DFT results

| formula | space group | case | method | remark | result |
|---|---|---|---|---|---|
| rhombohedral AgCu2Sn4 (10-11) surface | No. 166 | 7.4 Å thick | HSE06 | doubtful: it includes the strain energy of another functional's geometry | specific surface energy 0.57 J/m^2 |
| hexagonal Ca3BPO3 | No. 194 | neutral point defect P_i, 48-atom simulation cell | PBEsol | - | cell spin magnetic moment 1 Bohr magnetons; largest local magnetic moment (spin contribution) 0.159 Bohr magnetons |